We ran HSE06 on a learned potential's paths on Sr migration by the interstitial mechanism in SrGa4O7 (C2/c) (charge: 2, path: the easiest) and found that its migration barrier is 0.50 eV.
When interstitial nickel (Ni_{i}) diffusion in bulk 2H-molybdenum disulphide (net charge 0) is calculated with HSE06 (remark: this method missed its lab check), the activation energy for migration in the (0 0 1) plane is 1.16 eV.
We ran r2SCAN with HSE06 band edges on the V_{Ca} defect in tetragonal Ca2SiB2O7 (P-421m) and found that its FWHM at 300 K of the luminescence from electron capture by a centre of charge -1 is 0.87 eV.
We ran r2SCAN with HSE06 band edges on interstitial O in BaTi4O9 (Pmmn) (remark: further charges may be stable) and found that its ZPL position for electron capture by a center of charge -1 is 2.34 eV, its relaxation energy for electron capture in charge state -1 is 1.58 eV, its average phonon energy for electron capture in charge state -1 is 65 meV, its Huang–Rhys factor S (lower bound, electron capture, q = -1) is 24.2 and its classical electron capture barrier ΔEb (initial charge -1) is 0.09 eV.
When trigonal ordered CaBr1.5Cl0.5 (P-3m1) is calculated with r2SCAN+rVV10, the formation energy is -2.41 eV per atom.
We ran r2SCAN+rVV10 with HSE06 band edges on the Mg_{Cu} defect in tetragonal CuHg2AlSe4 (I-4) (defect formation energy minimized over growth conditions) and found that its defect formation energy at the valence band maximum (q = +1) is -0.46 eV and its defect formation energy at the valence band maximum (q = 0) is 0.41 eV.
When a random mixed crystal of (BixSb1−x)2Te3 (x = 0.1) (R-3m) is calculated with r2SCAN+rVV10, the volume per atom is 33.0 Å³/atom.
When the V_{Hf} (q = 0) defect in hexagonal Hf6NiGa2 (P-62m) (3g (0.75, 0, 0.5), hafnium-rich growth) is calculated with r²SCAN (remark: ends as Ni on Hf's site beside a vacancy of Ni), the formation energy before relaxation is 3.38 eV and the change in net magnetic moment is 0.0 μB.